First-principles data

r2SCAN meta-GGA predicts that Al(SO4)(OH) (C2/c) has a H quadrupolar coupling constant CQ (absolute value) of 0.286 MHz, a highest zero-field quadrupole resonance frequency of the H nuclei of 0.223 MHz, a Vzz at the S nucleus of 1.35 ×10²¹ V/m², a S quadrupolar asymmetry parameter ηQ of 0.99, a S quadrupolar coupling constant CQ (absolute value) of 2.27 MHz and a highest zero-field quadrupole resonance frequency of the S nuclei of 1.31 MHz.
r2SCAN+U gives Li2CuP2O7 (C2/c) a Cu quadrupolar coupling constant CQ (absolute value) of 64.8 MHz, a highest zero-field quadrupole resonance frequency of the Cu nuclei of 32.4 MHz, a Vzz at the P nucleus of 5.77 ×10²¹ V/m² and a P quadrupolar asymmetry parameter ηQ of 0.52.
r2SCAN+rVV10 gives La8GeTe4S3 (R-3m) a S quadrupolar coupling constant CQ (absolute value) of 0.825 MHz and a highest zero-field quadrupole resonance frequency of the S nuclei of 0.475 MHz.
r2SCAN meta-GGA gives BaNiAuGa2 (P4/nmm) a Ni quadrupolar coupling constant CQ (absolute value) of 6.40 MHz and a highest zero-field quadrupole resonance frequency of the Ni nuclei of 3.20 MHz.
r2SCAN+U gives CsK2NpCl6 (P2_1/c) a K quadrupolar coupling constant CQ (absolute value) of 1.78 MHz and a highest zero-field quadrupole resonance frequency of the K nuclei of 1.02 MHz.
r2SCAN+rVV10 gives AgAuTe2S2 (P2/c) a S quadrupolar coupling constant CQ (absolute value) of 23.3 MHz and a highest zero-field quadrupole resonance frequency of the S nuclei of 13.4 MHz.
r2SCAN meta-GGA predicts that Cr2Co3Zn (P4/mmm) has a Zn quadrupolar coupling constant CQ (absolute value) of 7.21 MHz and a highest zero-field quadrupole resonance frequency of the Zn nuclei of 2.16 MHz.
r2SCAN+U gives BiCoF6 (P-1) a Co quadrupolar coupling constant CQ (absolute value) of 244 MHz and a highest zero-field quadrupole resonance frequency of the Co nuclei of 52.3 MHz.
r2SCAN meta-GGA gives BaCu4Sb2 (R-3m) a Sb quadrupolar coupling constant CQ (absolute value) of 22.1 MHz and a highest zero-field quadrupole resonance frequency of the Sb nuclei of 6.62 MHz.
r2SCAN+rVV10 predicts that C3H12Li2N6O7S (C2/c) has a S quadrupolar coupling constant CQ (absolute value) of 0.259 MHz and a highest zero-field quadrupole resonance frequency of the S nuclei of 0.147 MHz.
r2SCAN meta-GGA gives Pd3Au3Al2 (P-62m) an Al quadrupolar coupling constant CQ (absolute value) of 4.46 MHz and a highest zero-field quadrupole resonance frequency of the Al nuclei of 1.34 MHz.
r2SCAN meta-GGA predicts that LuAc2SbO7 (Imma) has a Sb quadrupolar coupling constant CQ (absolute value) of 165 MHz and a highest zero-field quadrupole resonance frequency of the Sb nuclei of 49.1 MHz.
r2SCAN meta-GGA gives SrCaAgSi3 (Fmmm) a Ca quadrupolar coupling constant CQ (absolute value) of 0.172 MHz, a highest zero-field quadrupole resonance frequency of the Ca nuclei of 0.037 MHz, a Vzz at the Ag nucleus of 15.3 ×10²¹ V/m² and an Ag quadrupolar asymmetry parameter ηQ of 0.01.
r2SCAN meta-GGA predicts that Li2PO2N (Cmc2_1) has a N quadrupolar coupling constant CQ (absolute value) of 2.85 MHz and a highest zero-field quadrupole resonance frequency of the N nuclei of 2.55 MHz.
r2SCAN meta-GGA predicts that HfNbCN (R3m) has a N quadrupolar coupling constant CQ (absolute value) of 0.191 MHz and a highest zero-field quadrupole resonance frequency of the N nuclei of 0.143 MHz.
r2SCAN meta-GGA predicts that GdYZn2As2O2 (P4mm) has an O quadrupolar coupling constant CQ (absolute value) of 0.309 MHz and a highest zero-field quadrupole resonance frequency of the O nuclei of 0.089 MHz.